Computed values

oxo-transfer reaction MoO₂Cl₂ + CO → MoOCl₂ + CO₂ in the gas phase by CCSD(T)//ωB97X-D3(BJ) (remark: the same calculation in ωB97M-V missed its lab check on transition metals' reaction enthalpies) → heat of reaction ΔH at 298 K 71.9 kJ/mol
the gas-phase reaction Sn(NEt2)2 → Sn(NHEt)(NEt2) + C2H4 by r2SCAN-D4//PBE0-D3(BJ) (remark: not checked against measurements) → heat of reaction at 298 K (ΔH, negative if exothermic) 65.0 kJ/mol